r²SCAN+rVV10 predicts that Sr4Sb3 [No. 220] has a g(E_F) of 0.84 per eV per atom.
r2SCAN predicts that Ba3ZnGe3 [No. 12] has a g(E_F) of 0.13 per eV per atom.
r2SCAN gives La3YRh8 [No. 160] a g(E_F) of 0.42 per eV per atom.
r2SCAN predicts that CaY5S6 [No. 12] has a g(E_F) of 0.38 per eV per atom.